Computed values

La2Cu2O2TeS (space group No. 99), substitutional Mg on the La site (MgLa), 1b site (0.5, 0.5, 0.27) | HSE06 | transition level above valence band (0/-1): 0.03 eV | transition level below conduction band (0/-1): 2.27 eV